Calculated properties

sphalerite zinc telluride, vanadium replacing Zn, with 25% vanadium by LDA => total spin magnetic moment of the cell 3 Bohr magnetons, largest on-site spin moment 2.351 Bohr magnetons
MnZnTi2O6 in R3, rhombohedral, neutral Zn vacancy defect (Vac_Zn), 40-atom supercell by N12 => total spin magnetic moment of the cell 18 Bohr magnetons, largest on-site spin moment 4.232 Bohr magnetons
orthorhombic MgSiN2 in Pna21, Se substituting for N (site 1 of 2), 1 in 16 by PBEsol => total spin magnetic moment of the cell 1 Bohr magnetons, largest on-site spin moment 0.094 Bohr magnetons
NaCl-type stannous selenide, W replacing Sn (W_Sn), 1-in-16 replacement by MS1 (remark: doubtful: the moment doesn't fit the electron count, so bands are partly filled on this k-mesh) => total spin magnetic moment of the cell 3.295 Bohr magnetons, largest on-site spin moment 2.003 Bohr magnetons